Calculated properties

Al2LaO6Y [R32], -3% equibiaxial strain in (10-10) / PBE (remark: doubtful: the cells may differ in a second way, such as a distortion that only some of them made, so their differences needn't come from the stated change) / CBM effective mass 0.94 m_0
HfTi2VO8 [Pm] / r2SCAN+D3(BJ)-ATM (remark: doubtful) / CBM effective mass 3.09 m_0
Hf3N4O6Ti3 [Cm], +2.4% biaxial strain in (001), no Poisson relaxation / r²SCAN / CBM effective mass 1.38 m_0
Mo2S3Se [P-3m1] / GFN1-xTB (tight binding) (remark: doubtful: it relaxed to a cell whose proportions differ from the given one's by over 8%) / CBM effective mass 0.89 m_0
AuN3Si2 [Cmc2_1], +1.2% equibiaxial strain in (100) / r²SCAN / CBM effective mass 1.18 m_0
S2SeSn4Te [Pm], +0.5% equibiaxial strain in (100) / LDA / CBM effective mass 0.21 m_0
GaN6Sc2Y3 [P3m1] / r²SCAN / CBM effective mass 0.32 m_0
CdO7Si2Ti [C2] / PBE (remark: doubtful) / CBM effective mass 2.24 m_0
PbSeTeZn [P3m1] / PBEsol+U+SOC / CBM effective mass 0.33 m_0
O6Sr2TeZn [C2/m] / PBE+D3 / CBM effective mass 0.38 m_0
Se8TiZr3 [Amm2] / LDA / CBM effective mass 1.14 m_0
Na2O6SnW [R-3] / PBEsol / CBM effective mass 0.59 m_0